Computed values

Within phonons at Γ and the response to a field (r2SCAN+rVV10), Cu$_{3}$ThLaBaSb$_{4}$ [Cc, monoclinic] (temperature: 300, bands: hse06, carriers: holes, doping: 19) is found to have a zero-frequency dielectric constant ε(0) given to AMSET of 28.1 and an effective PO phonon energy ħω_PO of 15 meV.
Within DFT (r2SCAN), HfNiSi [P63/mmc] (no spin) is found to have a density of 9.85 g/cc, an atomization energy per atom of 6.01 eV/atom and a D(E$_{F}$) of 0.605 per eV per atom.
Within r2SCAN+rVV10, CdCs$_{2}$GeSe$_{4}$ [C2/c, monoclinic] is found to have an incompressibility of 24 GPa.
A (100)-oriented surface of Pt$_{5}$Si$_{3}$ [Pbam, orthorhombic] was studied in DFT (r2SCAN), where its E$_{surf}$ equals 1.3 J m-2.
Mg2Ga2TeSeBr4 [R3m] was studied in r2SCAN+rVV10, where its volume per atom equals 27 Å³ per atom.
Al$_{2}$Zn$_{7}$O$_{14}$H$_{14}$Br$_{6}$F$_{4}$ [P$\bar{1}$, triclinic] was studied in an independent-particle absorption spectrum (r2SCAN+rVV10, shifted to HSE06's gap), where its theoretical energy of the absorption threshold above the fundamental gap equals 0.06 eV and its birefringence at a wavelength of 589 nm equals 1.133.
Within r2SCAN+rVV10, Rb$_{7}$Na$_{3}$Er$_{4}$IO$_{3}$F$_{21}$ [R3, rhombohedral] is found to have a heat of formation of -3.4 eV/atom.
Within DFT (r2SCAN), a (100)-oriented surface of WTi$_{3}$ [Fm$\bar{3}$m, cubic] is found to have an E$_{surf}$ of 2.1 J m-2.
Within DFT (r2SCAN), PbBa$_{2}$TlO$_{6}$ [C2/m, monoclinic] is found to have a volume per atom of 16 Å³ per atom.
W$_{6}$ZrLi$_{8}$N$_{12}$ [P$\bar{3}$1m, trigonal] was studied in DFT (r2SCAN), where its total magnetic moment per atom equals 0.0 μB per atom.
MgZn4O5 [Imm2] (bands: hse06, direction: fastest, kelvin: 600, field: 100, length: 50) was studied in ensemble Monte Carlo (on r2SCAN's valleys corrected by HSE06), where its peak drift velocity v$_{p}$ of electrons at 600 K equals 2.20 10⁷ cm/s, its field E at which electron v$_{d}$ reaches 90% of v$_{max}$ at 600 K equals 290 kV/cm, its electron drift velocity v$_{d}$ (E = 100 kV/cm, T = 600 K) equals 0.81 10⁷ cm/s, its average electron energy at 100 kV/cm and 600 K equals 0.096 eV, its 600 K electron v$_{avg}$ from x = 0 to 50 nm under an applied field of 100 kV/cm equals 0.76 10⁷ cm/s and its Monte Carlo electron mobility along the field at 600 K equals 95 cm² V⁻¹ s⁻¹.
Within Eliashberg theory (on r2SCAN's linear response, with PBEsol's spin-orbit correction), ZnCu$_{2}$Pt$_{3}$H$_{2}$ [P4/mmm, tetragonal] (spin-orbit: if heavy) is found to have a r2SCAN superconducting coherence length in the clean limit, including any spin-orbit correction of 278 nm, a r2SCAN pairing gap variation over the Fermi surface, with spin-orbit correction if any of 211 % and a λ$_{ep}$⟨(ħω)²⟩ in r²SCAN, including any correction for spin–orbit coupling of 1628 meV².